Task: estimate the PBEsol result for KVCl₆ (F4̄3m).
Answer: birefringence (ne − no) 0.000

Task: estimate the PBEsol result for Na₃NbO₈ (I4̄2m) (remark: doubtful: two programs disagree under PBEsol).
Answer: birefringence (ne − no) 0.036